Simulation summary

DFT-r2SCAN predicts that the (1 1 1) facet of CTi (Fm-3m, cubic) (17.5 Å slab, with a stepped cut in a cell of 6.12 × 6.12 Å at 60°, for the Ti atom 1.40 Å below the outermost atom) (remark: r2SCAN probably overstates the clean faces' magnetism) has a Bader effective charge Q of 1.58 e, a nearest Ti–C separation of 2.045 Å and an on-site magnetic moment m of 0.10 μ_B.

DFT-r2SCAN predicts that the (1 1 0) facet of Si (Fd-3m, cubic) (19.2 Å slab model cleaved along a stepped path, 7.69 Å by 10.88 Å cell, Si atom 1.29 Å deeper than the atom nearest the vacuum on one side) has a Bader effective charge Q of 0.03 e and a shortest Si-Si interatomic distance of 2.443 Å.